At the phonons alone in r2SCAN, at 300 K level, La3Os (space group Pnma) shows an electronic mean free path ℓ at T = 300 K calculated with r²SCAN of 0.7 nm.

According to phonons alone in r2SCAN, at 300 K, tetragonal Ti<sub>3</sub>Si<sub>2</sub> (space group P4/mbm) has an electronic mean free path ℓ at T = 300 K calculated with r²SCAN of 4.5 nm.

At the phonons alone in r2SCAN, at 300 K level, tetragonal Ti<sub>3</sub>AlC (space group P4/mbm) shows an electronic mean free path ℓ at T = 300 K calculated with r²SCAN of 4.3 nm.

At the phonons alone in r2SCAN, at 300 K level, hexagonal Tb<sub>2</sub>RhAl<sub>3</sub> (space group P6<sub>3</sub>/mmc) shows an electronic mean free path ℓ at T = 300 K calculated with r²SCAN of 4.2 nm.

At the phonons alone in r2SCAN, at 300 K level, orthorhombic BaZn (space group Pnma) shows an electronic mean free path ℓ at T = 300 K calculated with r²SCAN of 2.2 nm.

According to phonons alone in r2SCAN, at 300 K, tetragonal Pd<sub>5</sub>AlSe<sub>2</sub> (space group I4/mmm) has an electronic mean free path ℓ at T = 300 K calculated with r²SCAN of 3.4 nm.

At the phonons alone in r2SCAN, at 300 K level, rhombohedral Sr<sub>2</sub>RhGe (space group R3m) shows an electronic mean free path ℓ at T = 300 K calculated with r²SCAN of 5.2 nm.

According to phonons alone in r2SCAN, at 300 K, rhombohedral Zr<sub>4</sub>CN<sub>3</sub> (space group R-3m) has an electronic mean free path ℓ at T = 300 K calculated with r²SCAN of 5.9 nm.